First-principles data

formula & space group & theory & density [g/cm³] & energy above competing phases [meV/atom] & cohesive energy [eV/atom] \\
\hline
MgZn3Se4 & P-43m & r2SCAN+rVV10 & 4.77 & 18 & 3.17 \\